Computed values

* diamond cubic Si [Fd-3m], Sb on Si's site next to interstitial C, charge +2, spin 1/2, about Cs symmetry, nucleus: Si with 4 Si at 2.34 to 2.36 Å, 3.25 Å from the atom with the most spin, mean of 2 alike: PBEsol on HSE06 geometries (remark: another electronic state than HSE06's; the isotropic part lacks core polarization) isotropic ²⁹Si hyperfine coupling a -7.36 MHz, axial ²⁹Si hyperfine coupling b (A∥ = a + 2b) -2.84 MHz